DFT results

r²SCANh gives BaZnSiO4 (space group P63) a heat of formation of -2.82 eV atom⁻¹.
DFT (r2SCAN) gives KF3 (space group I41/amd) a heat of formation of -1.41 eV atom⁻¹.
r²SCAN+rVV10 gives MnNiSi (space group Pnma) a heat of formation of -0.54 eV atom⁻¹.
DFT (r2SCAN) gives WTeO5 (space group P21) a heat of formation of -1.75 eV atom⁻¹.
DFT (r2SCAN) predicts that Fe3Ge4As3 (space group Im-3m) has a heat of formation of 0.09 eV atom⁻¹.
DFT (r2SCAN) gives BiInS3 (space group Pnma) a heat of formation of -0.60 eV atom⁻¹.
r²SCAN+U gives ZnFe5O8 (space group Pmma) a heat of formation of -1.67 eV atom⁻¹.
DFT (r2SCAN) predicts that GdTaN2 (space group P63/mmc) has a heat of formation of -1.54 eV atom⁻¹.
DFT (r2SCAN) gives LaGdAu2Ge2 (space group P3m1) a heat of formation of -0.93 eV atom⁻¹.
r²SCAN+rVV10 gives CsLiAu2Te2 (space group Cccm) a heat of formation of -0.68 eV atom⁻¹.
DFT-PBE predicts that Ti5Nb4Ga (space group R-3m) has a heat of formation of -0.04 eV atom⁻¹.
DFT-PBE predicts that LuY(BO3)2 (space group P21/c) has a heat of formation of -3.06 eV atom⁻¹.
r²SCAN+rVV10 predicts that PdAu2Cl4 (space group C2/m) has a heat of formation of -0.46 eV atom⁻¹.
DFT (r2SCAN) gives lithium tetrafluoronickelate(II) (space group P2) a heat of formation of -2.74 eV atom⁻¹.
DFT (r2SCAN) predicts that CaI2O8 (space group P2) has a heat of formation of -0.75 eV atom⁻¹.
DFT (r2SCAN) gives Ag2ZnFeO4 (space group P2/m) a heat of formation of -1.02 eV atom⁻¹.
r²SCANh gives LiYS2 (space group Pmmn) a heat of formation of -2.14 eV atom⁻¹.
r²SCAN+rVV10 predicts that α-gold monoselenide has a heat of formation of -0.09 eV atom⁻¹. Experiment gives AuSe (monoclinic, C2/m) a formation enthalpy of -7.9 kJ/mol, or -0.0409 eV/atom (298 K).
DFT (r2SCAN) gives VNiB3 (space group Cmcm) a heat of formation of -0.57 eV atom⁻¹.
DFT (r2SCAN) gives alpha-Al2O3 (space group R-3c) (no spin) a heat of formation of -3.31 eV atom⁻¹. In the lab, Al2O3 (rhombohedral, R-3c) shows a formation enthalpy of -1675.7 kJ/mol (298 K).
DFT-PBE predicts that Mo3Al8 (space group C2/m) has a heat of formation of -0.32 eV atom⁻¹.
r²SCAN+U predicts that CrV2O7 (space group C2) has a heat of formation of -2.17 eV atom⁻¹.
DFT (r2SCAN) gives Sr2(CO3)(SO3) (space group Pm) a heat of formation of -2.39 eV atom⁻¹.
DFT (r2SCAN) predicts that GdScAu2 (space group Fm-3m) has a heat of formation of -0.81 eV atom⁻¹.
r²SCAN+rVV10 predicts that MnPtF6 (space group R-3) has a heat of formation of -2.12 eV atom⁻¹.
r²SCAN+U gives hexagonal FeInO3 a heat of formation of -1.81 eV atom⁻¹.
hybrid DFT (HSE06) predicts that Mg4TiSi3O12 (space group P1) has a heat of formation of -2.94 eV atom⁻¹.
DFT (r2SCAN) gives BaMn2Ge2 (space group I4/mmm) a heat of formation of -0.49 eV atom⁻¹.
DFT-PBE gives nickel gallium sulfide (space group P-3m1) a heat of formation of -0.56 eV atom⁻¹.
HSEsol gives KAgS (space group P4/nmm) a heat of formation of -0.73 eV atom⁻¹.
r²SCAN+rVV10 predicts that KEu2InSe4 (space group Cmmm) has a heat of formation of -1.67 eV atom⁻¹.
DFT (r2SCAN) predicts that RhIr3S6 (space group Pc) has a heat of formation of -0.54 eV atom⁻¹.